crystal  space group  system  method  remark  result
SnHfTl₄F₁₂  P3̄m1, No. 164  -  r2SCAN+rVV10  doubtful  m_h* (harmonic average over directions) 2.346 mₑ
SiO₂  Ima2, No. 46  -  revPBE+D3  doubtful: it relaxed to a cell whose proportions differ from the given one's by over 8%  m_h* (harmonic average over directions) 3.247 mₑ
PtLi₂H₄  I4/mmm, No. 139  -  LDA  -  m_h* (harmonic average over directions) 1.007 mₑ
ZrSi2O6  C222  at 6 GPa  r²SCAN  doubtful  m_h* (harmonic average over directions) 1.704 mₑ
SnAl₂MgO₆  R32, No. 155  -  SCAN  -  m_h* (harmonic average over directions) 0.738 mₑ
SnZrS₂Se₂  P3m1, No. 156  +2% uniaxial strain along [1-100]  LDA  doubtful: the gap is so narrow that the bands may be inverted  m_h* (harmonic average over directions) 0.474 mₑ
WMoS2Te2  Cm  -  rev-vdW-DF2  -  m_h* (harmonic average over directions) 1.462 mₑ
KSbF6  P42/mcm  at 10 GPa  PBEsol  -  m_h* (harmonic average over directions) 4.149 mₑ
LiI  Fm3̄m, No. 225  -  r²SCAN  doubtful  m_h* (harmonic average over directions) 0.825 mₑ
CsRb3F2Br2  I4/mmm  -  LDA  doubtful  m_h* (harmonic average over directions) 2.671 mₑ
ordered Hf₀.₂₅Zr₀.₇₅O₂  P4̄m2, No. 115  +1.5% biaxial strain in the (001) plane  PBE  doubtful  m_h* (harmonic average over directions) 1.443 mₑ
Sc₂Se₂Te  -  free-standing 2D crystal  PBE  -  m_h* (harmonic average over directions) 0.275 mₑ
MoWS₂Se₂  P3m1, No. 156  -3.6% biaxial strain in the (0001) plane  PBE+D3(BJ)  doubtful: the gap is so narrow that the bands may be inverted  m_h* (harmonic average over directions) 0.858 mₑ
CuNa₂ClBr₂  P3m1, No. 156  -  RPBE+D3  -  m_h* (harmonic average over directions) 2.127 mₑ
SrGeMoO₆  P312, No. 149  -2.25% biaxial strain in the (11-20) plane  PBE  doubtful  m_h* (harmonic average over directions) 2.570 mₑ
Zn₄Se₂STe  Pm, No. 6  -0.75% biaxial strain in the (010) plane  PBEsol  -  m_h* (harmonic average over directions) 0.239 mₑ; strain energy E_s 1.196 meV/atom; ⟨σ_∥⟩ (tension positive) -0.905 GPa